Computed values

Calculations on the reaction Ni(acac)2* → Ni(acac)* + acac* on Ni/Si-terminated NiSi(111) precovered with 5.2 Cl per nm² (1.54 nm² cell, acac: acetylacetonate) with RPBE//rev-vdW-DF2 (remark: the layer rearranges into a higher form than its reference, and a lower one may exist; the search may have missed a lower arrangement of the layer; a lower path may have been missed; the saddle is mainly another motion than the bond's breaking; DFT didn't follow the whole path; the reactant is unbound in this method, so this means little) yield an activation barrier relative to the adsorbed reactant of 0.34 eV. With r²SCAN+rVV10//rev-vdW-DF2, we obtain for scission of surface-bound Rh(CH₂CHCH₂)(CO)₂ into surface-bound Rh(CO)₂ and CH₂CHCH₂ on Rh(211) predosed with O to 7.5 atoms/nm² (lateral cell area: 1.07 nm²) (remark: the same calculation in rev-vdW-DF2 missed its lab check on clean surfaces' barriers; the layer rearranges into a higher form than its reference, and a lower one may exist; the slab's lower magnetic state isn't used) an activation barrier relative to the adsorbed reactant of 0.42 eV and an apparent activation energy relative to the gas-phase reactant of -2.58 eV. With r²SCAN+rVV10//rev-vdW-DF2, we obtain for the reaction Ru(dmbd)(CO)3* → Ru(CO)3* + dmbd* on Al-terminated RuAl(100) precovered with 6.2 CH3 per nm² (1.61 nm² cell, dmbd: 2,3-dimethylbutadiene) (remark: the same calculation in rev-vdW-DF2 missed its lab check on clean surfaces' barriers; a lower path may have been missed; DFT didn't follow the whole path) an activation barrier relative to the adsorbed reactant of 1.48 eV and an apparent activation energy relative to the gas-phase reactant of 0.63 eV. Calculations on the loss of one H atom from adsorbed Hf(NH₂)Br₄ to the Hf/N-terminated HfN(100) surface, leaving Hf(NH)Br₄* and H* with RPBE//rev-vdW-DF2 yield an activation barrier relative to the adsorbed reactant of 1.41 eV. With optB88-vdW//rev-vdW-DF2, we obtain for the reaction Ru(EtCp)(dmpd)* → Ru(CH3C(CH2)CHC(CH2)CH2)(EtCp)* + H* on Ru(10-15) precovered with 5.9 CO per nm² (1.69 nm² cell, dmpd: 2,4-dimethylpentadienyl) (remark: the same calculation in rev-vdW-DF2 missed its lab check on clean surfaces' barriers) an activation barrier relative to the adsorbed reactant of 0.74 eV. With optB88-vdW//rev-vdW-DF2, we obtain for the step Ir(acac)3* → Ir(acac)2* + acac* on the (111) face of iridium precovered by 3.1 C₂H₅ adsorbates per nm² (1.61 nm² cell, acac: acetylacetonate) (remark: the same calculation in rev-vdW-DF2 missed its lab check on clean surfaces' barriers; DFT didn't follow the whole path) an activation barrier relative to the adsorbed reactant of 1.55 eV. Calculations on CHCCHCHC* → CCHCHCC* + H* on η2-CuAl(001) (Al/Cu-terminated, axis convention b < c < a) with RPBE//rev-vdW-DF2 yield an activation barrier relative to the adsorbed reactant of 1.25 eV. With rev-vdW-DF2, we obtain for the reaction MoO2Cl2* → MoO2Cl* + Cl* on Mo(321) precovered with 5.4 Si per nm² (1.11 nm² cell) (remark: this method missed its lab check on clean surfaces' barriers; it may split as it lands; the barrier may be too high, as the path starts above the reactants' lowest state) an activation barrier relative to the adsorbed reactant of 0.59 eV. With rev-vdW-DF2, we obtain for decomposition of AlI₃* to AlI₂* + I* on Al/Ir-terminated IrAl(110) preloaded with 4.9 I/nm² (lateral cell area: 1.02 nm²) (remark: this method missed its lab check on clean surfaces' barriers) an activation barrier relative to the adsorbed reactant of 0.47 eV and a TS energy shift, covered minus clean surface, gas-referenced of 2.75 eV. With RPBE//rev-vdW-DF2, we obtain for the reaction Mo(Cp)* → Mo* + (Cp)* on Si-terminated Mo5Si3(110) (remark: the saddle has no imaginary mode on a rigid slab; a much lower path may exist) an activation barrier relative to the adsorbed reactant of 3.37 eV. Calculations on the surface reaction SiBrI₃(ads) → SiI₃(ads) + Br(ads) on C49-TiSi₂(021) with Si termination (lattice parameters a < c < b) with RPBE//rev-vdW-DF2 (remark: a lower path, on which other bonds change too, may exist; further bonds break past the saddle; the reactant is unbound in this method, so this means little) yield an activation barrier relative to the adsorbed reactant of 0.61 eV. Calculations on the surface reaction OH(ads) → H(ads) + O(ads) on Al-terminated NiAl(100) with rev-vdW-DF2 (remark: this method missed its lab check) yield an activation barrier relative to the adsorbed reactant of 0.76 eV. With rev-vdW-DF2, we obtain for SiCl₂(ads) → SiCl(ads) + Cl(ads) on HfSi(210) (Si termination, b < c < a setting) (remark: this method missed its lab check) an activation barrier relative to the adsorbed reactant of 0.10 eV and an apparent activation energy relative to the gas-phase reactant of -2.56 eV. Calculations on the reaction CoCp(CO)* → Co(CO)* + (Cp)* on Co/Si-terminated CoSi2(110) with rev-vdW-DF2 (remark: this method missed its lab check; the path may rise further; only an estimate, as no saddle converged) yield an activation barrier relative to the adsorbed reactant of 1.67 eV. With r²SCAN+rVV10//rev-vdW-DF2, we obtain for the reaction Cu(hfac)(cod)* → Cu(cyclo[CH2CH2CHCHCH2CHCHCH])(hfac)* + H* on Al/Cu-terminated θ-CuAl2(101) (cod: 1,5-cyclooctadiene, hfac: hexafluoroacetylacetonate) (remark: the same calculation in rev-vdW-DF2 missed its lab check; it probably has a faster way to split; further bonds break past the saddle) an activation barrier relative to the adsorbed reactant of 1.38 eV and an apparent activation energy relative to the gas-phase reactant of -1.47 eV. With optB88-vdW//rev-vdW-DF2, we obtain for cyclo[CCCH₂CHCCHCH₂CH]* + * → cyclo[CCCHCH₂CHCCHCH]* + H* over Pt(111) (remark: the same calculation in rev-vdW-DF2 missed its lab check) an activation barrier relative to the adsorbed reactant of 1.07 eV. With RPBE//rev-vdW-DF2, we obtain for scission of Al(CH₃O)(CH₃)₂* into Al(CH₃)₂* and CH₃O* on Al-terminated ZrAl₃ (110) in the D0₂₃ (ZrAl3-type) structure an activation barrier relative to the adsorbed reactant of 0.61 eV and an apparent activation energy relative to the gas-phase reactant of -0.35 eV. Calculations on the decomposition of surface-bound SiHBr to surface-bound SiBr and H on Si-terminated ZrSi₂(021) (c < a < b) with rev-vdW-DF2 (remark: this method missed its lab check) yield an activation barrier relative to the adsorbed reactant of 0.27 eV.